According to PBEsol on HSE06 geometries, B on C's site next to Si on C's site in 4H-SiC (P63mc) (4H polytype, charge 0, spin 1/2, on the quasi-cubic site of C and the quasi-cubic site of C, about C1 symmetry, nucleus: Si with 3 C at 1.88 to 1.89 Å and 1 B at 1.98 Å, 1.98 Å from the atom with the most spin) (remark: the isotropic part lacks core polarization) has a ²⁹Si Fermi contact term of -69.0 MHz and an anisotropic HF interaction constant b for ²⁹Si (defined by A∥ = a + 2b) of -13.3 MHz.
At the ωB97X-D3(BJ) level, the ReF₆ + H₂O₂ → Re(OOH)F₅ + HF protolysis transition state in the gas phase (on the doublet potential energy surface) shows an interatomic distance R(H-F) of the incipient bond of 1.03 angstrom and a Mayer's bond order for the nascent hydrogen-fluorine bond of 0.68.
According to r2SCAN with half a core hole, an O atom (of a hydroxyl; neighbours Ga at 1.91 Å (which has 4 O), Zn at 2.02 Å (4 O); H at 0.984 Å; 0.98 Å from the defect) at interstitial H (charge +1; as a hydroxyl; nearest metals Ga at 2.5 Å, Zn at 2.5 Å, Zn at 2.8 Å, Ga at 3.0 Å and Zn at 3.3 Å) in amorphous oxide of Ga and Zn in the atomic ratio 1:2 (1 eV broadening applied, energy calibrant: measured ZnO peak) (remark: not checked against measurements; a learned potential made the glass; includes a lasting rearrangement of the glass) has an O K-edge absorption cross section at the 1st of 2 peaks of 0.94 Mb and an O K-edge XANES peak height (absolute cross section, 2nd of 2 peaks) of 1.53 Mb.
At the HSEsol level, the Sc-Nb pair (ScHf–NbHf) in baddeleyite-type hafnium oxide (charge-state-specific ground-state geometry) (remark: not checked against measurements) shows a V$_{rel}$ (q = -1, E$_F$ = VBM) of 0.7 Å3 and a trace of the relaxation volume tensor for q = -1, E$_F$ at the CBM of -1.1 Å3.
At the HSE06 on r2SCAN geometries level, an O atom (bonded to 1 In and 2 Ga; 3.45 Å from the defect) at an O vacancy (charge +2; the missing O was bonded to 1 In and 2 Ga; nearest metals Ga at 2.0 Å, In at 2.0 Å, Ga at 3.0 Å, Ga at 3.1 Å and Ga at 3.5 Å) in amorphous indium gallium zinc oxide with an atomic ratio of In:Ga:Zn = 2:3:1 (remark: such values missed their lab check; a learned potential made the glass) shows an oxygen-17 quadrupolar coupling C_Q of 5.65 MHz.
At the ωB97M-V/SMD//B3LYP-D4 level, the intermediate in the aqueous cleavage of the Si-O bond of Si(OSiH3)2(OH)-OH (a cluster model of SiO2) by acid hydrolysis with H3O⁺ (3 further explicit waters, etchant at 1 mol/L, associative path; at this point: adduct) shows a Wiberg index of the scissile Si–O bond to the leaving group of 0.37, an IAO atomic charge at the Si centre of 1.90 e and an IAO-derived partial atomic charge on the O being displaced of -0.69 e.
At the HSE06 hybrid DFT level, interstitial W in zinc-blende GaAs (F-43m) (charge +3, spin 3/2, about Td symmetry, nucleus: Ga with 4 As at 2.43 to 2.51 Å, 4.73 Å from the atom with the most spin, mean of 12 alike) shows a spin density integrated over the atom's Voronoi cell of 0.004 electrons and a d contribution to the site's PAW-sphere spin magnetisation of 0.001 electrons.
According to HSE06+D3(BJ)//r2SCAN+rVV10, a 4-atom Re cluster on hydroxylated α-Al$_2$O$_3$(0001), with 15.3 bridging OH per nm² (unreacted with the surface) (remark: the same calculation in r2SCAN+rVV10 missed its lab check; the flat form isn't level) has a relative energy of the upright or heaped isomer with respect to the flat-lying isomer of 0.02 eV.
At the HSE06 hybrid DFT level, interstitial O near the interface of amorphous Hf0.5Zr0.5O2 on amorphous SiO2 (4.0 Å into the amorphous Hf0.5Zr0.5O2 from interface 1, bonded to 3 Hf + 1 O at charge +2, bonded to 1 Hf + 1 Si at charge -2) (remark: one site in one model; a metastable level; the glass itself may hold the carrier; includes a wider rearrangement of the stack; not converged with the cell's size; its depth differs with its charge; this method missed its lab check) shows an ε(-1/-2) − E$_{VBM}$, a-Hf$_{0.5}$Zr$_{0.5}$O$_2$ of 0.95 eV, a separation between the amorphous Hf$_{0.5}$Zr$_{0.5}$O$_2$ conduction-band edge and the -1/-2 trap level, E$_C$ − E$_t$ of 4.36 eV, an ε(-1/-2) − E$_{VBM}$, a-SiO$_2$ of 1.71 eV and a separation between the amorphous SiO$_2$ conduction-band edge and the -1/-2 trap level, E$_C$ − E$_t$ of 5.76 eV.
At the harmonic transition-state theory on r2SCAN+rVV10//rev-vdW-DF2 level, the elementary step HCl* → Cl* + H* on the Si-terminated PtSi(011) surface in the b < a < c axis setting, bearing 7.6 pre-adsorbed Pt per nm² (1.58 nm² of surface per periodic cell) (remark: the same calculation in rev-vdW-DF2 missed its lab check on clean surfaces' barriers; an adsorbed state may be short-lived; the layer has a lower arrangement that the search missed; the saddle has no imaginary mode on a rigid slab) shows a log₁₀ of the forward rate constant k$_f$ (s⁻¹) at 200 °C of 11.2, a log₁₀ of the forward rate constant k$_f$ (s⁻¹) at 300 °C of 11.4 and a log₁₀ of the forward rate constant k$_f$ (s⁻¹) at 400 °C of 11.5.
According to DD-PBE0 on HSE06 geometries, an Os-on-Al substitution (OsAl) in aluminum nitride (AlN) (charge -1, spin 1, about C3v symmetry, nucleus: N with 4 Al at 1.86 to 1.90 Å, 4.79 Å from the atom with the most spin, mean of 6 alike) has an isotropic ¹⁴N hfcc of 1.39 MHz, a nitrogen-14 anisotropic hyperfine parameter (A∥ − a)/2 of 0.20 MHz, a C$_Q$(¹⁴N) of -0.42 MHz and a spin density integrated over the atom's Voronoi cell of 0.006 electrons.
At the ωB97M-V/SMD//B3LYP-D4 level, neutral aqueous hydrolysis of MoO$_2$(OH)–OMoO$_2$OH (a cluster mimicking MoO$_3$) at the Mo–O bond (1 extra explicit H2O, pure water, hydrolysis) (remark: this method missed its lab check; the metal has fewer neighbors than in many solids, so may react far more easily than its film; the metal may hold too few waters; ωB97M-V's barriers on metals are below measured ones; forms with a further bridge, which can be much lower, were left out) shows an effective activation Gibbs energy at 25 °C (maximum rise above the lowest preceding minimum, reactants included) of 36.7 kJ mol⁻¹ and a decadic logarithm of the Eyring–Polanyi rate per bond in s⁻¹ at 25 °C in neat water of 6.4.
At the binary-encounter-Bethe (BEB) theory on G0W0 levels//ωB97X-D3(BJ) level, gaseous CBr3 (name: tribromomethyl radical) (remark: not checked against measurements) shows an incident electron energy at maximum ionization cross section of 62 eV.
According to r2SCAN meta-GGA, interstitial F at the coincidence interface of tetragonal MoSi2(110) with O-terminated α-quartz SiO2(0001) (most stable site, one solute atom per 1.59 nm², matched at 9:7 surface cells, rotated by 19°, SiO2 strained by 4.4% and 4%) (remark: an idealized interface, with no sites tried inside the SiO2; the partner has distorted) has a solute-to-nearest-Si distance for the F solute of 1.64 angstrom, a QTAIM charge of the F solute of -0.91 e and a Voronoi cell volume of the F solute of 16.4 Å3.
At the RPBE level, a single Cr adatom on Pt(111) (remark: the same calculation in r2SCAN+rVV10 missed its lab check on barriers) shows an adatom migration barrier for hopping in the most favorable direction of 0.133 eV.
According to r2SCAN+rVV10 on rev-vdW-DF2 geometries, an ordered monolayer of the thiol C6HF5S (R-SH → RS* + ½ H2, R = pentafluorophenyl) on pristine (110) face of RuAl (remark: this kind of calculation missed its lab check; r2SCAN+rVV10's magnetism here may be an artefact; at one density or more, a packing with broken molecules is lower, so the layer may not last) has a molecular areal density of lowest energy per molecule (candidates 2.66, 3.19 and 3.99) of 2.66 molecules/nm².